Computed values

compound & space group & case & theory & remark & result \\
\hline
BCNa & P$\bar{6}$m2 & - & DFT-r2SCAN & - & bulk modulus 143 GPa \\
Co$_{12}$NbTaW$_{2}$ & P3m1 & neutral W vacancy (V$_{W}$) (site 1 of 2), 48-atom cell, from the pure elements & DFT (LDA) & doubtful: it includes the strain energy of another functional's geometry & formation energy 5.09 eV \\
AlCu(010) surface & P2$_{1}$/m & 6.0 Å film & DFT-HSE06 & doubtful & work function 4.63 eV \\
Ca5Al4 & C2/m & neutral Ca vacancy (7-fold site), 36-atom cell & DFT-HSE06 & - & density of states within about 0.4 eV of the Fermi level 0.571 states/eV per atom \\